Computed values

Crystal; Symmetry; Theory; Remark; E_FM − E_AFM for the lowest antiparallel configuration (RPA) [meV per magnetic atom]
PbMn2O6; P-31m; derived from the RPA on the spins' coupling (on r2SCAN+U's orbitals); -; 8.9
CaNiGe2O6; C2/c; derived from the RPA on the spins' coupling (on r2SCAN+U's orbitals); too small to rank the orders; 2